| Compound | Symmetry | Case | Theory | Remark | E_f [eV per atom] |
|---|---|---|---|---|---|
| C13H17Cl2N5O2Pt | P-1, No. 2 | - | LDA | doubtful: it includes the strain energy of another functional's geometry | -0.3 |
| PbMg5S4Se2 | P3m1 | - | PET-OMat-S (machine-learned potential) | - | -1.2 |
| Sn3GeTe4 | R3m, No. 160 | - | PET-MAD-S 1.6 (machine-learned potential) | - | -0.2 |
| Sn2S3Se | C2/m, No. 12 | - | LDA | doubtful: it includes the strain energy of another functional's geometry | -0.5 |
| Hf4TaNbSe6Te6 | P1, No. 1 | - | vdW-DF | doubtful: it includes the strain energy of another functional's geometry | -0.9 |
| CaBi2HfO6 (calcium bismuth hafnium oxide) | P-6m2, No. 187 | - | PBEsol | - | -2.1 |
| SrPbZnSb2 (strontium lead zinc antimonide) | Cmc21, No. 36 | - | PBEsol | - | -0.4 |
| FeCo3B4 (iron cobalt boride) | Pm, No. 6 | - | PBEsol | - | -0.5 |
| Hg3Zn4Te7 (mercury zinc telluride) | R3m, No. 160 | ordered R3m structure with 43% unlike-atom pairs | LDA | doubtful: it includes the strain energy of another functional's geometry | -0.2 |
| Ag2In4BiSbS4 | C222, No. 21 | - | LDA | - | -0.3 |
| MgGaInSe2STe | P1, No. 1 | - | HSE06 | - | -0.8 |
| WPS5 | C2/c, No. 15 | - | HSE06 | - | -0.2 |